In experiments on TaLuO4 (phase not stated), the density is 9.75 g/cm³. DFT (PBEsol) gives fergusonite TaLuO₄ (C2/c) a mass per unit volume of 9.882 g/cm³, a nearest-neighbor distance averaged over all atoms of 1.960 Å, an a of 6.883 Å, a unit cell dimension b of 10.80 Å, a c-axis lattice parameter of 5.017 Å and a β (conventional cell) of 130.8 deg. DFT (PBE) predicts that ordered Ga₀.₈Al₀.₂Sb (I-4m2) has a mass per unit volume of 5.056 g/cm³, a nearest-neighbor distance averaged over all atoms of 2.692 Å, an a of 4.405 Å, a c-axis lattice parameter of 30.97 Å and a mean distance between the antimony site and the 4 closest atoms of 2.692 Å. When HfSiO4 (hafnon, zircon type, I41/amd) is measured, the density is 7 g/cm³. DFT (PBE) gives HfSiO4 (F222) a mass per unit volume of 3.955 g/cm³, a nearest-neighbor distance averaged over all atoms of 1.734 Å, an a of 5.123 Å, a unit cell dimension b of 10.70 Å, a c-axis lattice parameter of 16.59 Å and a mean distance between the hafnium site and the 4 closest atoms of 1.944 Å. Experiment gives Ga2S3 (monoclinic, Cc) a density of 3.7 g/cm³ (298 K). DFT (PBEsol) gives Ga₂S₃ (R-3c) a mass per unit volume of 4.309 g/cm³, a nearest-neighbor distance averaged over all atoms of 2.402 Å, an a of 6.152 Å, a c-axis lattice parameter of 16.63 Å and a mean distance between the gallium site and the 6 closest atoms of 2.463 Å. In experiments on unstrained NaF (villiaumite, Fm-3m), the density is 2.8 g/cm³ (mineral specific gravity). r2SCAN meta-GGA gives B1 NaF (+1% biaxial strain in the (001) plane) a mass per unit volume of 2.872 g/cm³, a nearest-neighbor distance averaged over all atoms of 2.278 Å, a shortest Na–X distance (X in the first shell) of 2.278 Å, a distance from sodium to the furthest atom in its first coordination sphere of 2.309 Å and an out-of-plane strain normal to (001) of -0.348 %. DFT (PBE) predicts that Co₃Mn (P4/mmm) has a mass per unit volume of 9.102 g/cm³, a nearest-neighbor distance averaged over all atoms of 2.454 Å, an a of 2.463 Å, a c-axis lattice parameter of 6.969 Å and a mean distance between the cobalt site and the 12 closest atoms of 2.460 Å. r2SCAN meta-GGA predicts that ordered Ta₀.₂₅Nb₀.₇₅P (Cc) (Cc order with 38% unlike pairs) has a mass per unit volume of 7.626 g/cm³, a nearest-neighbor distance averaged over all atoms of 2.533 Å, an a of 9.429 Å, a unit cell dimension b of 9.429 Å, a c-axis lattice parameter of 6.184 Å and a β (conventional cell) of 112.4 deg. DFT (PBEsol) gives Ba2TiZrO6 (P4/mmm) a mass per unit volume of 6.227 g/cm³, a nearest-neighbor distance averaged over all atoms of 2.178 Å, an a of 5.756 Å, a c-axis lattice parameter of 4.103 Å and a mean distance between the titanium site and the 6 closest atoms of 2.000 Å. DFT (PBE) predicts that CdZn2S2Se (P3m1) has a mass per unit volume of 4.618 g/cm³, a nearest-neighbor distance averaged over all atoms of 2.436 Å, an a of 4.000 Å, a c-axis lattice parameter of 20.05 Å and a mean distance between the cadmium site and the 4 closest atoms of 2.603 Å. Experimentally, Li (P63/mmc) has a density of 0.544 g/cm³ (hcp, 78 K, X-ray diffraction) and a = 3.09 Å (hcp). DFT (PBE) predicts that hcp Li has a mass per unit volume of 0.573 g/cm³, a nearest-neighbor distance averaged over all atoms of 3.051 Å, an a of 3.056 Å, a c-axis lattice parameter of 4.978 Å and a mean distance between the lithium site and the 12 closest atoms of 3.053 Å. DFT (PBEsol) predicts that Hg₅SSe₂Te₂ (R3m) has a mass per unit volume of 7.938 g/cm³, a nearest-neighbor distance averaged over all atoms of 2.667 Å, an a of 4.406 Å, a c-axis lattice parameter of 54.06 Å and a mean distance between the mercury site and the 4 closest atoms of 2.704 Å. DFT-LDA gives NbTaK₂O₆ (R-3m) a mass per unit volume of 5.992 g/cm³, a nearest-neighbor distance averaged over all atoms of 2.142 Å, an a of 5.600 Å, a c-axis lattice parameter of 27.43 Å and a mean distance between the potassium site and the 3 closest atoms of 2.795 Å. r2SCAN meta-GGA predicts that PdRuGe₂ (Pmc2₁) has a mass per unit volume of 9.544 g/cm³, a nearest-neighbor distance averaged over all atoms of 2.477 Å, an a of 3.236 Å, a unit cell dimension b of 6.530 Å, a c-axis lattice parameter of 5.809 Å and a mean distance between the ruthenium site and the 10 closest atoms of 2.712 Å. DFT (PBE) predicts that Pd₅SiSn (R3m) (at 8 GPa) has a mass per unit volume of 10.44 g/cm³, a nearest-neighbor distance averaged over all atoms of 2.528 Å, a shortest Si–X distance (X in the first shell) of 2.315 Å, a distance from silicon to the furthest atom in its first coordination sphere of 2.742 Å and a relative volume change of -8.403 %. DFT (PBEsol) predicts that As₂GaN₃ (Pm) has a mass per unit volume of 5.378 g/cm³, a nearest-neighbor distance averaged over all atoms of 1.912 Å, an a of 5.493 Å, a unit cell dimension b of 3.080 Å, a c-axis lattice parameter of 9.606 Å and a β (conventional cell) of 96.29 deg. DFT (PBEsol) predicts that Re₂InNaO₈ (I-4) has a mass per unit volume of 5.644 g/cm³, a nearest-neighbor distance averaged over all atoms of 1.891 Å, an a of 5.591 Å, a c-axis lattice parameter of 12.01 Å and a mean distance between the indium site and the 8 closest atoms of 2.746 Å. DFT (PBE) gives Ba₂AsNbO₆ (P4/mmm) a mass per unit volume of 6.163 g/cm³, a nearest-neighbor distance averaged over all atoms of 2.197 Å, an a of 4.136 Å, a c-axis lattice parameter of 8.482 Å and a mean distance between the arsenic site and the 6 closest atoms of 2.139 Å. DFT (PBEsol) gives matlockite-type CaFI (P4/nmm) a mass per unit volume of 4.338 g/cm³, a nearest-neighbor distance averaged over all atoms of 2.649 Å, an a of 3.966 Å, a c-axis lattice parameter of 9.053 Å and a mean distance between the iodine site and the 13 closest atoms of 3.621 Å. Measurements on BPO4 (tetragonal, I-4) find a density of 2.804 g/cm³ (X-ray density, grown by chemical transport). DFT (PBEsol) predicts that BPO₄ (I-4) (at 15 GPa) has a mass per unit volume of 3.353 g/cm³, a nearest-neighbor distance averaged over all atoms of 1.466 Å and a closest interatomic contact involving boron of 1.451 Å. When PbTe (Fm-3m) is measured, the density is 8.2 g/cm³ (altaite, specific gravity) and a = 6.452 Å (300 K). DFT (PBEsol) predicts that rock-salt PbTe (Fm-3m) has a mass per unit volume of 8.319 g/cm³, a nearest-neighbor distance averaged over all atoms of 3.221 Å, an a of 6.442 Å and a mean distance between the lead site and the 6 closest atoms of 3.221 Å. DFT (PBE) gives TaSiC₂ (P6₃mc) a mass per unit volume of 7.764 g/cm³, a nearest-neighbor distance averaged over all atoms of 1.970 Å, an a of 3.225 Å, a c-axis lattice parameter of 11.07 Å and a mean distance between the tantalum site and the 4 closest atoms of 2.088 Å. r2SCAN meta-GGA predicts that Mg2PCl (P-6m2) has a mass per unit volume of 2.124 g/cm³, a nearest-neighbor distance averaged over all atoms of 2.583 Å, an a of 4.483 Å, a c-axis lattice parameter of 5.167 Å and an average distance from the Mg site to its first coordination shell of 2.585 Å. When CaZnC2O6 (R-3) is measured, the density is 3.45 g/cm³ (minrecordite, given as specific gravity) and a = 4.818, c = 16.029 Å (minrecordite). DFT (PBEsol) gives CaZnC2O6 (R-3) a mass per unit volume of 3.505 g/cm³, a nearest-neighbor distance averaged over all atoms of 1.481 Å, an a of 4.821 Å, a c-axis lattice parameter of 15.92 Å and a mean distance between the zinc site and the 6 closest atoms of 2.100 Å. r2SCAN meta-GGA predicts that CuAsO (Pnma) has a mass per unit volume of 5.786 g/cm³, a nearest-neighbor distance averaged over all atoms of 1.879 Å, an a of 10.25 Å, a unit cell dimension b of 3.522 Å, a c-axis lattice parameter of 4.912 Å and a mean distance between the oxygen site and the 4 closest atoms of 2.036 Å.